formula, space group, method, unit-cell edge length a [Å], unit-cell parameter b [Å], lattice parameter c [Å], density ρ [g/cm3], mean NN distance [Å], minimum interatomic distance [Å]
Cd3SSe2, Immm, r2SCAN, 3.968, 5.619, 11.91, 6.592, 2.776, 2.741